Compound	Symmetry	Functional	Field gradient Vzz (Cs) [×10²¹ V/m²]	Field gradient's asymmetry (Cs)	Quadrupole coupling size (Cs) [MHz]	Highest NQR line (Cs) [MHz]	Field gradient Vzz (Mg) [×10²¹ V/m²]	Field gradient's asymmetry (Mg)
CsMgCrCl6	P312	r2SCAN+U+rVV10	-9.10	0.00	0.754	0.162	0.20	0.00